First-principles data

formula & symmetry & case & theory & remark & E_f [eV atom⁻¹] & measured \\
\hline
6H-Ta2Ba4O9 & No. 176 & - & PBE & doubtful: it includes the strain energy of another functional's geometry & -2.92 & - \\
monoclinic MoNbS4 & No. 8 & two-dimensional (2D) nanosheet, number of layers: 1 & PET-OMAD-S (machine-learned potential) & doubtful: it includes the strain energy of another functional's geometry & -1.05 & - \\
monoclinic TaScO4 & No. 15 & - & MACE-MPA-0 (machine-learned potential) & - & -3.30 & - \\
rhombohedral Ga2TeSe & No. 160 & two-dimensional (2D) nanosheet, number of layers: 1 & LDA & doubtful: it includes the strain energy of another functional's geometry & -0.37 & - \\
monoclinic Ge2BiSbSe5 & No. 8 & - & PBE+rVV10L & doubtful: it includes the strain energy of another functional's geometry & -0.25 & - \\
monoclinic Sn2TiS4Se2 & No. 12 & - & PBE+D3(BJ) & - & -0.68 & - \\
monoclinic In4BP5 & No. 8 & - & PBE & - & -0.09 & - \\
rhombohedral NiVF & No. 160 & - & PBE & - & -0.97 & - \\
tetragonal Zn12V2TiHf & No. 139 & - & r²SCAN & - & -0.14 & - \\
trigonal K2BiAsSnS6 & No. 143 & - & MACE-MPA-0 (machine-learned potential) & - & -0.62 & - \\
orthorhombic Nb2Ca3Sr3O8 & No. 69 & - & PBEsol & - & -2.36 & - \\
tetragonal InNi2La2 & No. 127 & - & r²SCAN & - & -0.46 & - \\
SnSiGe & Cm & - & r²SCAN & - & 0.08 & - \\
BiSbSeTe2 & R3m & - & PET-OMat-S+D3(BJ) (machine-learned potential) & - & -0.22 & - \\
rhombohedral Zr4O4TeS3 & No. 146 & - & PBE & - & -2.35 & - \\
normal spinel MgAl2O4 & - & - & r2SCAN+D3(BJ) & doubtful: it includes the strain energy of another functional's geometry & -3.26 & formation enthalpy -2300.3 kJ/mol (spinel, 298 K) \\